Calculated properties

- initially bare amorphous InGaZnO4, then modified (added HBr: 1.7 per nm²), recoil ejection of Br from the surface, kick along the outward normal to the Br atom, which has 1 Br-Ga bond to the surface and lies 0.52 Å below the highest atom, 1.16 nm² cell at 0 K, one trajectory after a recoil of 4.917 eV: r2SCAN molecular dynamics (remark: a learned potential made the glass) out-of-plane kinetic energy of the bromine atom at 16.3 fs 4.14 eV, out-of-plane kinetic energy of the bromine atom at 32.8 fs 3.12 eV, out-of-plane kinetic energy of the bromine atom at 52.3 fs 2.22 eV, out-of-plane kinetic energy of the bromine atom at 76.3 fs 1.49 eV, out-of-plane kinetic energy of the bromine atom at 104.8 fs 1.03 eV, out-of-plane kinetic energy of the bromine atom at 139.3 fs 0.77 eV